Simulation summary

crystal  system  functional  remark  molecular adsorption energy (negative if bound) [eV]
bare (0001) face of ruthenium  RuO4 adsorbed on a full inhibitor layer of thiophene (bound by thiophene → C4H4S*; 2.5 per nm²), 1.57 nm² supercell  rev-vdW-DF2//r2SCAN+rVV10  not checked against measurements  -2.57
bare (111) face of copper  (cyclopentadienyl)tris(dimethylamido)hafnium adsorbed on a full inhibitor layer of pyrrole (bound by pyrrole → C4H4N* + ½ H2; 4.0 per nm²), less one molecule per cell,, 1.48 nm² supercell  optB88-vdW//r2SCAN+rVV10  not checked against measurements  -1.30
bare W(110)  bis(cyclopentadienyl)dimethylhafnium adsorbed on a full inhibitor layer of pyridine (bound by pyridine → C5H4N* + ½ H2; 4.7 per nm²), 1.48 nm² cell  optB88-vdW//r2SCAN+rVV10  not checked against measurements  -0.82
amorphous Al2O3 with 7.2 OH per nm²  phenol adsorbed, 1.11 nm² cell  HSE06-D3(BJ)//r2SCAN+rVV10  not checked against measurements; includes a surface proton's move; one patch of a glass that a learned potential made; the slab has a lower form  -1.43